DFT results

Q: What does HSE06 at r2SCAN's lattice give for a nearest-neighbor B_Mg–V_O pair in cubic MgO (space group Fm3̄m, No. 225) (charge state +1, Cs symmetry)?
A: The average B–O bond length over 2 bonds to the defect B is 1.415 Å.